## Ba₅MoSi₂O₁₂ [C2, #5]
HSE06 results
calculated least direct gap: 4.22 eV

## Ca₄BiBr₅ [C2/m, #12]
HSE06 results
calculated least direct gap: 1.84 eV